r2SCAN predicts that a neutral Al interstitial (Al_i) in triclinic GaAl7N6P2 in #1 (32-atom cell, μ_i = μ_i(pure element)) (remark: doubtful: it includes the strain energy of another functional's geometry) has an E_f of 3.10 eV. PBE predicts that ZrTi5N6 in C2/m has a ΔH_f of -1.71 eV/atom.